Simulation summary

formula	symmetry	case	functional	remark	result
CuHg2InS4	Pmn21	-	optB86b-vdW	-	computed energy of the lowest unoccupied state relative to the highest occupied state 0.000 eV
SrPdTe	P63/mmc	-	optB88-vdW	-	computed energy of the lowest unoccupied state relative to the highest occupied state 0.000 eV
KSbZn	P-6m2, hexagonal	zinc-site lithium, site fraction 1/8	HSE06 hybrid DFT	-	computed energy of the lowest unoccupied state relative to the highest occupied state 0.000 eV
wurtzite copper hydride	-	copper-site lead, site fraction 1/18	DFT (PBEsol)	-	computed energy of the lowest unoccupied state relative to the highest occupied state 0.000 eV; computed largest gap near E_F 0.202 eV
Ba2O6SbTb	Fm-3m, cubic	-	r2SCANh	-	computed energy of the lowest unoccupied state relative to the highest occupied state 3.523 eV; highest spin magnetic moment among all atomic sites 5.891 Bohr magnetons
P3RbZn4	R-3m, rhombohedral	phosphorus-site silicon (4-fold site), site fraction 1/12	BLYP	doubtful: the moment doesn't fit the electron count, so bands are partly filled on this k-mesh	computed energy of the lowest unoccupied state relative to the highest occupied state 0.000 eV
O4Sn2Ti	P42/mbc, tetragonal	titanium-site arsenic, site fraction 1/4	PBEsol+U	-	computed energy of the lowest unoccupied state relative to the highest occupied state 0.000 eV
CsNa2Bi	P-3m1	Te substituting for Bi, 1 in 8	optB86b-vdW	-	computed energy of the lowest unoccupied state relative to the highest occupied state 0.000 eV
Ga2In2PSb3	Pmm2, orthorhombic	antimony-site tin (site 3 of 3), site fraction 1/12	HSE06 hybrid DFT	-	computed energy of the lowest unoccupied state relative to the highest occupied state 0.000 eV
copper metasilicate	Pmma, orthorhombic	-	HSE06 hybrid DFT	not the ground state	computed energy of the lowest unoccupied state relative to the highest occupied state 3.795 eV; highest spin magnetic moment among all atomic sites 0.751 Bohr magnetons
Si2Sn	Pm, monoclinic	neutral silicon-site vacancy (site 3 of 8), 24-atom supercell	SCAN	-	computed energy of the lowest unoccupied state relative to the highest occupied state 0.000 eV
Al2BiO8Sb	Cmmm, orthorhombic	-	HSE06 hybrid DFT	-	computed energy of the lowest unoccupied state relative to the highest occupied state 2.107 eV
IrLa6O12	R-3, rhombohedral	neutral oxygen-site vacancy (next to 1 Ir), 38-atom supercell	HSE06 hybrid DFT	-	computed energy of the lowest unoccupied state relative to the highest occupied state 1.606 eV; net spin magnetic moment per cell 4 Bohr magnetons; highest spin magnetic moment among all atomic sites 1.067 Bohr magnetons
chalcopyrite CuGaSe2	I-42d	Zr substituting for Cu, 1 in 8	DFT (PBEsol)	doubtful: the moment doesn't fit the electron count, so bands are partly filled on this k-mesh	computed energy of the lowest unoccupied state relative to the highest occupied state 0.000 eV
GeIrMnTi	F-43m, cubic	neutral iridium-site vacancy, 32-atom supercell	DFT (PBEsol)	doubtful: the moment doesn't fit the electron count, so bands are partly filled on this k-mesh	computed energy of the lowest unoccupied state relative to the highest occupied state 0.000 eV
VTaO4	P2/c	neutral V-on-Ta antisite, 24-atom cell	HSE06 hybrid DFT	-	computed energy of the lowest unoccupied state relative to the highest occupied state 1.272 eV; net spin magnetic moment per cell 8 Bohr magnetons; highest spin magnetic moment among all atomic sites 1.648 Bohr magnetons
CaO6Sr5	C2/m, monoclinic	oxygen-site phosphorus (site 2 of 2), site fraction 1/24	DD-RSH-CAM	-	computed energy of the lowest unoccupied state relative to the highest occupied state 2.719 eV; net spin magnetic moment per cell 1 Bohr magnetons; highest spin magnetic moment among all atomic sites 0.599 Bohr magnetons
BaCo3NiO8	R-3m, rhombohedral	-	HSE06 hybrid DFT	doubtful: the k-points may have missed a band edge, or a crossing of bands	computed energy of the lowest unoccupied state relative to the highest occupied state 0.894 eV
Ge2Si	P1	Bi substituting for Ge (site 2 of 8), 1 in 16	rev-vdW-DF2	-	computed energy of the lowest unoccupied state relative to the highest occupied state 0.000 eV
AlGa3N3P	Pm, monoclinic	-	DFT (PBEsol)	-	computed energy of the lowest unoccupied state relative to the highest occupied state 0.000 eV
HfSe8SnZr2	P-3m1, trigonal	tin-site lead, site fraction 1/4	r2SCAN+D3(BJ)	-	computed energy of the lowest unoccupied state relative to the highest occupied state 0.072 eV
AlCrLa3S7	P63, hexagonal	neutral native sulfur interstitial, 24-atom supercell	HSE06 hybrid DFT	doubtful: the cells may differ in a second way, such as a distortion that only some of them made, so their differences needn't come from the stated change	computed energy of the lowest unoccupied state relative to the highest occupied state 1.654 eV
In7NP6	Cm, monoclinic	phosphorus-site selenium (site 3 of 3), site fraction 1/12	HSE06 hybrid DFT	-	computed energy of the lowest unoccupied state relative to the highest occupied state 0.000 eV
GeS3Se5Sn3	Pm, monoclinic	tin-site tantalum (next to 2 S and 4 Se), site fraction 1/6	HSE06+D3(BJ)	-	computed energy of the lowest unoccupied state relative to the highest occupied state 0.000 eV